Q: What does scalar-relativistic LDA give for a pair of neutral Li and Ca atoms in vacuum (lowest electronic state found, spin-unrestricted) (remark: unlike r2SCAN's)?
A: The net number of unpaired spins (0.7 Å apart) is 1, the net number of unpaired spins (1.1 Å apart) is 1, the net number of unpaired spins (1.2 Å apart) is 1, the net number of unpaired spins (1.3 Å apart) is 1, the net number of unpaired spins (1.4 Å apart) is 1 and the net number of unpaired spins (1.5 Å apart) is 1.

Q: What does scalar-relativistic MP2 give for a pair of neutral V and I atoms in vacuum (lowest electronic state found, spin-unrestricted) (remark: unlike r2SCAN's)?
A: The net number of unpaired spins (1.1 Å apart) is 0.00 and the net number of unpaired spins (1.6 Å apart) is 2.

Q: What does scalar-relativistic r2SCAN give for an isolated pair of neutral Ar and Pb atoms (lowest electronic state found, spin-unrestricted)?
A: The net number of unpaired spins (2.2 Å apart) is 2, the net number of unpaired spins (2.4 Å apart) is 2, the net number of unpaired spins (2.6 Å apart) is 2, the net number of unpaired spins (2.8 Å apart) is 2 and the net number of unpaired spins (3 Å apart) is 2.

Q: What does scalar-relativistic r2SCAN give for an isolated pair of neutral Pd and I atoms (lowest electronic state found, spin-unrestricted)?
A: The net number of unpaired spins (1.4 Å apart) is 1, the net number of unpaired spins (1.5 Å apart) is 1, the net number of unpaired spins (1.6 Å apart) is 1, the net number of unpaired spins (1.8 Å apart) is 1, the net number of unpaired spins (2 Å apart) is 1 and the net number of unpaired spins (2.2 Å apart) is 1.

Task: estimate the scalar-relativistic Hartree-Fock result for a pair of neutral Cr and Br atoms in vacuum (lowest electronic state found, spin-unrestricted) (remark: unlike r2SCAN's).
Answer: net number of unpaired spins (0.25 Å apart) 3 and net number of unpaired spins (1 Å apart) 5

Task: estimate the scalar-relativistic r2SCAN result for a pair of neutral He and Tc atoms in vacuum (lowest electronic state found, spin-unrestricted).
Answer: net number of unpaired spins (0.3 Å apart) 3, net number of unpaired spins (0.35 Å apart) 3, net number of unpaired spins (0.4 Å apart) 3, net number of unpaired spins (0.45 Å apart) 3, net number of unpaired spins (0.5 Å apart) 3 and net number of unpaired spins (0.6 Å apart) 3

Q: What does scalar-relativistic r2SCAN give for a pair of neutral Ti and Lu atoms in vacuum (lowest electronic state found, spin-unrestricted)?
A: The net number of unpaired spins (0.7 Å apart) is 1, the net number of unpaired spins (0.8 Å apart) is 3, the net number of unpaired spins (0.9 Å apart) is 1, the net number of unpaired spins (1 Å apart) is 1, the net number of unpaired spins (1.1 Å apart) is 3 and the net number of unpaired spins (1.2 Å apart) is 3.

Task: estimate the scalar-relativistic CCSD(T) result for a pair of neutral Ga and Y atoms in vacuum (lowest electronic state found, spin-unrestricted) (remark: unlike r2SCAN's).
Answer: net number of unpaired spins (0.9 Å apart) 0.00 and net number of unpaired spins (2.2 Å apart) 2